First-principles data

Formula & Case & Functional & Remark & Result \\
\hline
a-HfO$_{2}$ slab with 6.7 surface OH per nm² & reaction HfCl4 → HfCl3* + Cl* at a full inhibitor layer of dichlorodimethylsilane (bound by SiMe2Cl2 + H* → SiC2H6Cl* + HCl; 3.3 per nm²), 1.19 nm² cell & rev-vdW-DF2//r²SCAN+rVV10 & not checked against measurements; one patch of a glass that a learned potential made & reaction energy from the separated reactants to the adsorbed products 1.16 eV \\
bare Cu(111) surface & reaction Ta(NtBu)(NMe2)3 → Ta(NtBu)(NMe2)2* + NMe2* (Ta(NtBu)(NMe2)3 = (tert-butylimido)tris(dimethylamido)tantalum) at a full inhibitor layer of butanethiol (bound by BuSH → C4H9S* + ½ H2; 6.1 per nm²), 1.48 nm² cell, gas at 10 Pa & transition-state theory on rev-vdW-DF2//r²SCAN+rVV10 & not checked against measurements; a higher saddle may lie on the way; a product has no bond to the surface, and might desorb; a surface atom is drawn up, over an unknown barrier; from a constrained structure, not a true saddle; includes a rearrangement of the surface; the product can fall back, so it assumes a further step that takes 1 s; with estimated vibrations & log10 of the net rate per site in s⁻¹ at 150 °C, for this reaction in the absence of competing ones -31.5; log10 of the net rate per site in s⁻¹ at 250 °C, for this reaction in the absence of competing ones -28.5; log10 of the net rate per site in s⁻¹ at 350 °C, for this reaction in the absence of competing ones -26.5 \\
β-Si3N4(0001) with 6.0 OH and 6.0 NH per nm², carrying the product of O-H* + RuCpEt(CO)2 → O-Ru(C5H5)(CO)2* + C2H6 & H2 adsorbed, 1.50 nm² cell, gas at 10 Pa & transition-state theory on optB88-vdW//r²SCAN+rVV10 & not checked against measurements; the slab has a lower form & log10 of the equilibrium fractional coverage by the intact molecule at 250 °C, ignoring reactions -7.5 \\
hydroxylated monoclinic ZrO2(-111), with 4.5 bridging OH per nm², carrying the product of O-H* + Ru(EtCp)(dmpd) → O-Ru(EtCp)* + Hdmpd & reaction Ru(EtCp)* + H2 → RuH* + EtCpH, 1.33 nm² cell, gas at 10 Pa & transition-state theory on HSE06-D3(BJ)//r²SCAN+rVV10 & not checked against measurements; a barrierless path may exist; from a constrained structure, not a true saddle; includes a rearrangement of the surface; with estimated vibrations & common logarithm of the forward reaction rate coefficient (per second, from the adsorbed state) at 250 °C 10.5 \\
bare TiN(100) & reaction Ru(EtCp)2 → C14H17Ru* + H* (by C-H scission, on the surface's metal atoms; Ru(EtCp)2 = bis(ethylcyclopentadienyl)ruthenium) at a full inhibitor layer of benzaldehyde (bound by benzaldehyde → benzaldehyde*; 2.2 per nm²), 1.78 nm² cell, gas at 10 Pa & transition-state theory on rev-vdW-DF2//r²SCAN+rVV10 & not checked against measurements; assumes that the H is carried off; from a constrained structure, not a true saddle; its electronic state is in doubt; other bonds change too; with estimated vibrations & log10 of the net rate per site in s⁻¹ at 150 °C, for this reaction in the absence of competing ones -11.5; log10 of the net rate per site in s⁻¹ at 250 °C, for this reaction in the absence of competing ones -9.5; log10 of the net rate per site in s⁻¹ at 350 °C, for this reaction in the absence of competing ones -8.1 \\
wurtzite-structure (B4) CoO(0001) with 5.7 bridging OH per nm², standing in for the native oxide of cobalt & reaction O-H* + Hf(NMe2)4 → O-Hf(NMe2)3* + HNMe2 (Hf(NMe2)4 = tetrakis(dimethylamido)hafnium) at a full inhibitor layer of butylphosphonic acid (bound by BuPO3H2 → PC4H10O3* + H*; 2.8 per nm²), 1.40 nm² cell, gas at 10 Pa & transition-state theory on rev-vdW-DF2//r²SCAN+rVV10 & not checked against measurements; a product has no bond to the surface, and might desorb; a surface atom is drawn up, over an unknown barrier; an unconfirmed saddle; other bonds change too; the true top may be higher; this method nearly closes the oxide's gap; with estimated vibrations & log10 of the net rate per site in s⁻¹ at 150 °C, for this reaction in the absence of competing ones 4.1; log10 of the net rate per site in s⁻¹ at 250 °C, for this reaction in the absence of competing ones 3.0; log10 of the net rate per site in s⁻¹ at 350 °C, for this reaction in the absence of competing ones 1.7 \\
a-SiO$_{2}$ slab with 4.1 surface OH per nm² & reaction C4H7O2* + H2O → nPrCOOH + OH* at a full inhibitor layer of butanoic acid (bound by nPrCOOH + OH* → C4H7O2* + H2O; 3.4 per nm²), 1.45 nm² cell, gas at 10 Pa & transition-state theory on optB88-vdW//r²SCAN+rVV10 & r2SCAN+rVV10 missed its lab check on layers' densities and losses; a higher saddle may lie on the way; one patch of a glass that a learned potential made; the loss may only thin the layer; the slab has a lower form & log10 of the net rate per site in s⁻¹ at 150 °C, for this reaction in the absence of competing ones -4.9; log10 of the net rate per site in s⁻¹ at 250 °C, for this reaction in the absence of competing ones -3.9; log10 of the net rate per site in s⁻¹ at 350 °C, for this reaction in the absence of competing ones -3.2; log10 of the net rate per site in s⁻¹ at 450 °C, for this reaction in the absence of competing ones -2.6 \\
bare Co(0001) & reaction C2H5O* → C2H4O + H* at a full inhibitor layer of ethanol (bound by EtOH → C2H5O* + ½ H2; 5.4 per nm²), 1.47 nm² cell & transition-state theory on r²SCAN+rVV10 & this method missed its lab check on layers' densities and losses & E$_{a}$(forward, 250 °C) in the Arrhenius rate law 0.83 eV; log10 of the forward pre-exponential factor (in s⁻¹) at 250 °C 13.1; log10 of the forward reaction rate constant in s⁻¹, T = 250 °C 5.1; log10 of the backward rate constant (s⁻¹) at 250 °C 11.7 \\
Si(110), with one H on each top Si atom & Si3H8 adsorbed, 1.25 nm² cell, gas at 10 Pa & transition-state theory on HSE06-D3(BJ)//r²SCAN+rVV10 & not checked against measurements & log10 of the equilibrium fractional coverage by the intact molecule at 250 °C, ignoring reactions -8.1 \\
bare W(110) surface & reaction MoCp2H2 → C10H11Mo* + H* (by C-H scission; MoCp2H2 = bis(cyclopentadienyl)dihydridomolybdenum) at a full inhibitor layer of butanethiol (bound by BuSH → C4H9S* + ½ H2; 6.1 per nm²), less one molecule per cell,, 1.48 nm² cell & rev-vdW-DF2//r²SCAN+rVV10 & not checked against measurements; the inhibitors move aside, over an unknown barrier; the reference layer relaxed to a lower form & reaction energy from the separated reactants to the adsorbed products 0.32 eV \\
bare Ru(10-10) & MoO2Cl2 adsorbed on a full inhibitor layer of (dimethylamino)trimethylsilane (bound by SiMe3(NMe2) → SiC5H14N* + ½ H2; 2.2 per nm²), 0.92 nm² cell & transition-state theory on optB88-vdW//r²SCAN+rVV10 & not checked against measurements; its electronic state is in doubt; r2SCAN+rVV10's magnetism here may be an artefact; with estimated vibrations & Arrhenius activation energy for molecular desorption (400 °C) 3.34 eV; log10[k$_{des}$,mol (s⁻¹)] at 250 °C -14.8; log10[k$_{des}$,mol (s⁻¹)] at 400 °C -7.6; log10[k$_{des}$,mol (s⁻¹)] at 550 °C -3.1 \\
bare Mo(110) & reaction MoO2Cl2 → MoO2Cl2* (between the inhibitors) at a full inhibitor layer of butanethiol (bound by BuSH → C4H9S* + ½ H2; 5.9 per nm²), less one molecule per cell,, 1.54 nm² cell, gas at 10 Pa & transition-state theory on optB88-vdW//r²SCAN+rVV10 & not checked against measurements; from a constrained structure, not a true saddle; the adsorbed precursor is ionized, so this holds only at about one per cell; the top may be a constrained point on the way into the layer; with estimated vibrations & log10 of the net rate per site in s⁻¹ at 250 °C, for this reaction in the absence of competing ones 3.9; log10 of the net rate per site in s⁻¹ at 400 °C, for this reaction in the absence of competing ones 3.1; log10 of the net rate per site in s⁻¹ at 550 °C, for this reaction in the absence of competing ones 2.6 \\